We ran PBEsol on moganite (SiO2) (C2/c) (under biaxial strain of +1.6% in the (010) plane) and found that its theoretical band gap Eg is 5.6 eV. Experiment gives unstrained SiO2 (amorphous, fused silica) a band gap of 9.0 eV (298 K).

When Nb4ZnC2As (P-6m2) (+1.5% biaxial strain in the (0001) plane) is calculated with r2SCAN, the mean atomic volume is 15 Å³ per atom.

We ran MACE-MPA-0 (machine-learned potential) on Co2PtNi9 (P4/mmm) and found that its second-order elastic constant C44 is 134.1 GPa, its polycrystalline Poisson's ratio ν (Hill average) is 0.300, its longitudinal acoustic velocity (polycrystalline average) is 5.928 km s⁻¹, its speed of sound (shear waves, polycrystal) is 3.170 km s⁻¹ and its Debye temperature (elastic) is 468.4 K.

When KPrS2 (R-3m) (under biaxial strain of +1.6% in the (0001) plane) is calculated with r2SCAN (remark: doubtful: the cells may be in different spin or electronic states, so their differences needn't come from the stated change), the mean density of states in a window of roughly ±0.2 eV centred on EF is 1.516 states/eV per atom and the average vF is 0.527 10⁵ m/s.